Simulation summary

formula & symmetry & case & theory & remark & ΔE$_{sub}$ [eV] \\
\hline
GeSi$_{2}$C$_{2}$Sn & I-4m2 & substitutional gallium on the germanium site, on 1 of 5 sublattice sites & GGA-PBEsol & - & 0.17 \\
TaNbC2 & P-3m1 & Hf substituting for Nb, 1 in 8 & PET-OMat-S (machine-learned potential) & - & -0.65 \\
Mo$_{3}$WS$_{5}$Se$_{3}$ & Cm & substitutional antimony on the molybdenum site (site 1 of 3), on 1 of 6 sublattice sites & rev-vdW-DF2 & doubtful: it includes the strain energy of another functional's geometry & 5.29 \\
ZnCd$_{2}$MgO$_{4}$ & P3m1 & substitutional indium on the cadmium site (site 1 of 2), on 1 of 8 sublattice sites & GGA-PBEsol & - & -0.96 \\
rosiaite (lead metaantimonate) & - & substitutional tungsten on the antimony site, on 1 of 12 sublattice sites & GGA-PBEsol & - & -1.73 \\
AlGaNP & Pm & substitutional oxygen on the nitrogen site (next to 3 Al and 1 Ga), on 1 of 8 sublattice sites & GGA-PBEsol & - & -2.30 \\
Cu2FeSnS4 & Fmm2 & Bi substituting for Sn, 1 in 4 & r²SCAN & doubtful: it includes the strain energy of another functional's geometry & 1.03 \\
chalcopyrite copper gallium diselenide & - & substitutional cadmium on the gallium site, on 1 of 8 sublattice sites & PBE+D3(BJ) & doubtful: it includes the strain energy of another functional's geometry & 0.66 \\
MoWS$_{3}$Se & P3m1 & substitutional vanadium on the tungsten site, on 1 of 4 sublattice sites & r2SCAN+D3(BJ) & - & -0.27 \\
AlGaInAs$_{3}$ & P1 & substitutional germanium on the aluminum site (site 1 of 2), on 1 of 4 sublattice sites & GGA-PBE & - & 1.33 \\
ZnSnPAs & Pmm2 & Cd substituting for Zn, 1 in 8 & PET-MAD-S 1.6 (machine-learned potential) & - & 0.43 \\
CuAu-ordered GaAlAs2 & P-4m2 & Sn substituting for Ga, 1 in 8 & GGA-PBEsol & - & 1.37 \\
SnGe$_{5}$Si$_{2}$ & P3m1 & substitutional arsenic on the tin site, on 1 of 4 sublattice sites & rSCAN & - & 0.14 \\
In$_{2}$CTe & R3m & substitutional chlorine on the tellurium site, on 1 of 7 sublattice sites & PBE+D4 & doubtful: it includes the strain energy of another functional's geometry & -0.61 \\
Sn$_{2}$SSe & Pmn2$_{1}$ & substitutional bromine on the sulfur site, on 1 of 8 sublattice sites & rVV10 & - & 0.14 \\
Zn2PBr & R3m & Si substituting for P, under +1% of biaxial strain in the (0001) plane (on the ordered crystal's own axes), 1 in 7 & PET-OMat-S (machine-learned potential) & - & 1.85 \\